1. Mg2ZrFeRh4 in P4/mmm, Sn-for-Mg substitution (site 1 of 2), 1 in 8: DFT (PBEsol) density of electronic states g(E) within roughly 0.4 eV on either side of the Fermi level 0.481 states/eV per atom, spin polarization around the Fermi energy -45.49 %, net μ_spin per cell 17.25 μ_B, maximum local spin moment 3.290 μ_B